| Compound | Symmetry | Case | Method | Remark | Result | experiment |
|---|---|---|---|---|---|---|
| GaInSc₄S₂ | No. 187 | 1:1 superlattice | r²SCAN | - | crystallographic density D_x 4.398 g/cc; mean NN distance 2.662 Å; a-axis length 3.567 Å; cell length c 14.69 Å; average distance from In to its 6 nearest neighbors 3.081 Å; average distance from Ga to its 6 nearest neighbors 2.883 Å | - |
| Al₂IrCo | No. 123 | 2:2 superlattice | PBEsol | - | crystallographic density D_x 10.25 g/cc; mean NN distance 2.508 Å; a-axis length 2.924 Å; cell length c 11.56 Å; average distance from Co to its 8 nearest neighbors 2.475 Å; average distance from Ir to its 8 nearest neighbors 2.573 Å | - |
| SnCu₄GeS₂Te₄ | No. 31 | 2:2 superlattice | r²SCAN | - | crystallographic density D_x 5.718 g/cc; mean NN distance 2.405 Å; a-axis length 4.218 Å; b 24.84 Å; cell length c 5.655 Å; average distance from Ge to its 4 nearest neighbors 2.535 Å | - |
| SrNa₂SeS | No. 156 | 3:3 superlattice | HSE06 | - | crystallographic density D_x 3.102 g/cc; mean NN distance 2.871 Å; a-axis length 4.524 Å; cell length c 22.16 Å; average distance from Se to its 7 nearest neighbors 2.995 Å; average distance from S to its 7 nearest neighbors 2.928 Å | - |
| Ru₂PtNiBa₂Ge₄ | No. 115 | 1:1 superlattice | r²SCAN | - | crystallographic density D_x 7.978 g/cc; mean NN distance 2.629 Å; a-axis length 4.139 Å; cell length c 12.41 Å; average distance from Ni to its 4 nearest neighbors 2.399 Å; average distance from Pt to its 4 nearest neighbors 2.453 Å | - |
| NiRu | No. 129 | - | r²SCAN | - | crystallographic density D_x 10.95 g/cc; mean NN distance 2.520 Å; a-axis length 2.619 Å; cell length c 7.068 Å; average distance from Ru to its 12 nearest neighbors 2.607 Å | - |
| Pt2Pd2Fe3Co3 | Pmm2 | 1 + 1 superlattice | PBEsol | - | crystallographic density D_x 12.41 g/cc; mean NN distance 2.503 Å; a-axis length 2.660 Å; b 3.524 Å; cell length c 13.52 Å; average distance from Co to its 11 nearest neighbors 2.556 Å | - |
| AlZnAuCuSc₄ | No. 166 | 2:2 superlattice | r²SCAN | - | crystallographic density D_x 5.926 g/cc; mean NN distance 2.830 Å; a-axis length 4.725 Å; cell length c 46.31 Å; average distance from Cu to its 14 nearest neighbors 3.070 Å; average distance from Au to its 14 nearest neighbors 3.107 Å | - |
| Li4CaPbP2H2 | Amm2 | 1 + 1 superlattice | r²SCAN | - | crystallographic density D_x 3.575 g/cc; mean NN distance 2.139 Å; a-axis length 7.345 Å; b 3.950 Å; cell length c 10.86 Å; average distance from Pb to its 17 nearest neighbors 3.244 Å | - |
| GaYGe | No. 10 | 1:1 superlattice | r²SCAN | - | crystallographic density D_x 5.846 g/cc; mean NN distance 2.633 Å; a-axis length 6.261 Å; b 4.028 Å; cell length c 10.69 Å; conventional-cell β 103.0 ° | - |
| InPd₂CoSb | No. 187 | - | PBEsol | - | crystallographic density D_x 9.925 g/cc; mean NN distance 2.607 Å; a-axis length 4.245 Å; cell length c 5.450 Å; average distance from Pd to its 11 nearest neighbors 2.788 Å | - |
| TaS₂ | No. 166 | - | r2SCAN+D3(BJ) | - | crystallographic density D_x 6.869 g/cc; mean NN distance 2.465 Å; a-axis length 3.363 Å; cell length c 18.14 Å; average distance from S to its 3 nearest neighbors 2.465 Å | TaS2 (hexagonal): density 6.86 g/cm³ (298 K) |
| tetragonal BiOBr | No. 129 | - | rev-vdW-DF2 | - | crystallographic density D_x 7.965 g/cc; mean NN distance 2.625 Å; a-axis length 3.945 Å; cell length c 8.170 Å; average distance from Bi to its 4 nearest neighbors 2.341 Å | density 8.082 g/cm³ (tetragonal, E0_1 type), a = 3.93 Å (tP6) |
| Mn4BC | Pbcm | 2 + 2 superlattice | PBEsol | - | crystallographic density D_x 8.005 g/cc; mean NN distance 2.082 Å; a-axis length 9.727 Å; b 4.862 Å; cell length c 4.256 Å; average distance from B to its 10 nearest neighbors 2.129 Å | - |
| ordered Ta₀.₅Nb₀.₅Ir₃ | No. 187 | 1:1 superlattice | r²SCAN | - | crystallographic density D_x 19.91 g/cc; mean NN distance 2.738 Å; a-axis length 5.550 Å; cell length c 4.463 Å; average distance from Nb to its 12 nearest neighbors 2.767 Å; average distance from Ta to its 12 nearest neighbors 2.769 Å | - |
| Ir₄ZrY₃ | No. 123 | - | r²SCAN | - | crystallographic density D_x 12.00 g/cc; mean NN distance 2.888 Å; a-axis length 3.319 Å; cell length c 14.15 Å; average distance from Ir to its 8 nearest neighbors 2.942 Å | - |
| Cu₃Zn₃Au₂ | No. 59 | 2:2 superlattice | r²SCAN | - | crystallographic density D_x 11.65 g/cc; mean NN distance 2.624 Å; a-axis length 3.875 Å; b 7.759 Å; cell length c 7.405 Å; average distance from Cu to its 12 nearest neighbors 2.679 Å | - |
| NaPoSeS | No. 119 | 1:1 superlattice | r²SCAN | - | crystallographic density D_x 5.613 g/cc; mean NN distance 2.851 Å; a-axis length 5.903 Å; cell length c 11.65 Å; average distance from Se to its 6 nearest neighbors 2.939 Å; average distance from S to its 6 nearest neighbors 2.940 Å | - |
| NaTaO3 | R3c | - | HSE06 | - | crystallographic density D_x 7.058 g/cc; mean NN distance 2.032 Å; a-axis length 5.490 Å; cell length c 13.62 Å; average distance from Na to its 6 nearest neighbors 2.528 Å | NaTaO3 (Pnma): density 7.127 g/cm³ (single crystal) |
| Pb₂RuFeNb₂Li₂ | No. 115 | 2:2 superlattice | HSE06 | - | crystallographic density D_x 10.43 g/cc; mean NN distance 2.701 Å; a-axis length 4.420 Å; cell length c 12.56 Å; average distance from Ru to its 8 nearest neighbors 2.739 Å; average distance from Fe to its 8 nearest neighbors 2.684 Å | - |
| PtCoMo₂ | No. 139 | - | PBEsol | - | crystallographic density D_x 13.47 g/cc; mean NN distance 2.638 Å; a-axis length 3.730 Å; cell length c 7.899 Å; average distance from Mo to its 12 nearest neighbors 2.690 Å | - |
| Ti4CrWAl2Ga2 | Pm | 4 + 4 superlattice | PBEsol | - | crystallographic density D_x 6.606 g/cc; mean NN distance 2.559 Å; a-axis length 6.787 Å; b 3.383 Å; cell length c 13.59 Å; conventional-cell β 90.07 ° | - |
| NiPtAu2Ag4 | Pm | 1 + 1 superlattice | r²SCAN | - | crystallographic density D_x 13.83 g/cc; mean NN distance 2.775 Å; a-axis length 4.863 Å; b 2.858 Å; cell length c 9.490 Å; conventional-cell β 100.7 ° | - |
| PbBa₈GeP₂ | No. 123 | 2:2 superlattice | r²SCAN | - | crystallographic density D_x 4.746 g/cc; mean NN distance 3.405 Å; a-axis length 5.632 Å; cell length c 31.77 Å; average distance from Ge to its 8 nearest neighbors 3.451 Å; average distance from Pb to its 8 nearest neighbors 3.567 Å | - |
| ZrTiSi4 | C2/m | 2 + 2 superlattice | r²SCAN | - | crystallographic density D_x 4.481 g/cc; mean NN distance 2.515 Å; a-axis length 14.25 Å; b 3.616 Å; cell length c 7.234 Å; conventional-cell β 90.10 ° | - |
| Mo2AlN | P-6m2 | - | r²SCAN | - | crystallographic density D_x 7.591 g/cc; mean NN distance 2.324 Å; a-axis length 2.825 Å; cell length c 7.369 Å; average distance from Al to its 12 nearest neighbors 2.802 Å | - |
| FeMnNi₂ | No. 123 | 1:1 superlattice | PBEsol | not the ground state | crystallographic density D_x 8.860 g/cc; mean NN distance 2.459 Å; a-axis length 3.477 Å; cell length c 3.537 Å; average distance from Fe to its 12 nearest neighbors 2.473 Å; average distance from Mn to its 12 nearest neighbors 2.473 Å | - |
| wurtzite HgTe | No. 186 | - | r²SCAN | - | crystallographic density D_x 7.649 g/cc; mean NN distance 2.848 Å; a-axis length 4.644 Å; cell length c 7.629 Å; average distance from Hg to its 4 nearest neighbors 2.850 Å | HgTe (F-43m): density 8.079 g/cm³ (single crystal, 290 K) |
| ordered Sn₃Te₀.₅Se₀.₅ | No. 25 | 2:2 superlattice | PBEsol | - | crystallographic density D_x 6.849 g/cc; mean NN distance 2.995 Å; cell length c 17.07 Å; average distance from Se to its 6 nearest neighbors 2.973 Å; average distance from Te to its 6 nearest neighbors 3.092 Å | - |
| CdMnSe₂ | No. 187 | 4:4 superlattice | PBEsol | not the ground state | crystallographic density D_x 6.690 g/cc; mean NN distance 2.695 Å; a-axis length 3.883 Å; cell length c 24.74 Å; average distance from Cd to its 6 nearest neighbors 2.817 Å; average distance from Mn to its 6 nearest neighbors 2.636 Å | - |
| Cd2Mg4S2Te3Se | Cm | - | HSE06 | - | crystallographic density D_x 4.025 g/cc; mean NN distance 2.588 Å; a-axis length 22.63 Å; b 4.351 Å; cell length c 7.531 Å; conventional-cell β 109.4 ° | - |
| Ca₂LiNaCl₆ | No. 146 | 2:2 superlattice | HSE06 | - | crystallographic density D_x 2.123 g/cc; mean NN distance 2.642 Å; a-axis length 6.847 Å; cell length c 37.31 Å; average distance from Li to its 6 nearest neighbors 2.691 Å; average distance from Na to its 6 nearest neighbors 2.805 Å | - |